{"compound": "O vacancy capturing one H in amorphous In-Mg-O (In:Mg = 5:1)", "system": "6 sampled electron trap sites, EF at the CBM", "method": "r2SCAN", "remark": "a learned potential made the glass; not checked against measurements", "proportion of sites with equilibrium charge state +1 [%]": 100}
{"compound": "interstitial H in amorphous In-W oxide (In:W = 5:1)", "system": "18 sampled sites that can trap electrons, Fermi level at the conduction band minimum", "method": "r2SCAN", "remark": "a learned potential made the glass; not checked against measurements; single trapped electrons weren't searched, and may be lower in hybrids", "proportion of sites with equilibrium charge state +1 [%]": 100}